crystal & space group & case & method & mean IS (vs. CaSnO$_3$ or SnO$_2$) [mm/s] \\
\hline
Rh4Sn3Te & Pm & 119Sn Mössbauer spectrum & r²SCAN & 1.73 \\
TiPd15Sn4 & P4/mmm & 119Sn Mössbauer spectrum & r²SCAN & 1.70 \\
Sr$_3$Pd$_2$Sn$_3$ intermetallic & C2/m, No. 12 & Sn-119 Moessbauer spectrometry & r²SCAN & 2.07 \\
BaSrCu$_2$Sn$_4$ intermetallic & Amm2, No. 38 & Sn-119 Moessbauer spectrometry & r²SCAN & 2.03 \\
MgCdSn2P4 & I-4 & 119Sn Mössbauer spectrum & r2SCAN+rVV10 & 1.58 \\
SnOF$_2$ & P2$_1$, No. 4 & Sn-119 Moessbauer spectrometry & r²SCAN & -0.01 \\
Zr3NbSn2C2 & P3m1 & 119Sn Mössbauer spectrum & r²SCAN & 2.03 \\
Pt$_2$Sn$_3$ intermetallic & P6$_3$/mmc, No. 194 & Sn-119 Moessbauer spectrometry & r²SCAN & 1.92 \\
SrNi$_2$Sn$_2$ intermetallic & P4/nmm, No. 129 & Sn-119 Moessbauer spectrometry & r²SCAN & 1.79 \\
Ag$_3$Sn intermetallic & Cmcm, No. 63 & Sn-119 Moessbauer spectrometry & r²SCAN & 2.12 \\
V$_{12}$RhSn$_3$ intermetallic & Pmmm, No. 47 & Sn-119 Moessbauer spectrometry & r²SCAN & 1.46 \\
strontium palladium tin germanide (Sr$_2$Pd$_3$Sn$_4$Ge) & P-4m2, No. 115 & Sn-119 Moessbauer spectrometry & r²SCAN & 1.93 \\
La$_2$InSn$_8$ intermetallic & P4/mmm, No. 123 & Sn-119 Moessbauer spectrometry & r²SCAN & 2.55 \\
Au$_4$Ga$_3$Sn$_3$ intermetallic & P3m1, No. 156 & Sn-119 Moessbauer spectrometry & r²SCAN & 2.34 \\
Ba$_3$Zn$_2$In$_2$Sn$_4$ intermetallic & P-3m1, No. 164 & Sn-119 Moessbauer spectrometry & r²SCAN & 1.95 \\
Sr5Al2Sn5 & C2/m & 119Sn Mössbauer spectrum & r²SCAN & 2.10 \\